Computed values

compound  space group  case  method  calculated band-gap energy [eV]
SrMg(CO3)2  R32, rhombohedral  -  HSE  6.77
BaCuBi  P63/mmc, hexagonal  -  HSE  0.25
Tl2GeTeO6  R3, rhombohedral  -  HSE  3.19
Hg3Se2S  C2, monoclinic  -  HSE06+D3  1.43
Lu2I3Cl3  R32, rhombohedral  -  HSE  4.25
CuAl2Cl7  Cc, monoclinic  -  HSE  4.85
V5Si2O13  P1, triclinic  -  r2SCAN+U  0.59
TaBP  Pnma  -  GGA-PBE  0.00
KAuH3  I4/mmm, tetragonal  start: HSE06  GW (G₀W₀@HSE06)  3.25
K2Zr(BO3)2  R-3m, rhombohedral  -  HSE  5.34
BaMn2S3  Cmcm, orthorhombic  -  GGA-PBE  0.81
NaBC2O6  I-42d, tetragonal  -  HSE  6.64